Computed values

r2SCAN meta-GGA predicts that monoclinic ZnInSiN3 (space group Cc) has an average nearest-neighbor distance around Zn (CN = 4) of 2.056 angstrom. DFT (PBEsol) gives orthorhombic CdZnSeTe (space group Pmm2) (3 + 3 superlattice) an average nearest-neighbor distance around Zn (CN = 4) of 2.556 angstrom. r2SCAN meta-GGA predicts that monoclinic Zn3Mg3SSe5 (space group Cm) (2 + 2 superlattice) has an average nearest-neighbor distance around Zn (CN = 4) of 2.464 angstrom and an average nearest-neighbor distance around Mg (CN = 4) of 2.524 angstrom. DFT (PBE) gives monoclinic Cd2ZnMgO4 (space group Pm) (2 + 2 superlattice) an average nearest-neighbor distance around Zn (CN = 4) of 2.028 angstrom and an average nearest-neighbor distance around Mg (CN = 4) of 2.015 angstrom.